Calculated properties

According to r2SCAN, monoclinic Pd₈Zn₂Pb (C2/m) has an average distance from the Pb site to its 12 nearest neighbors of 2.868 Å.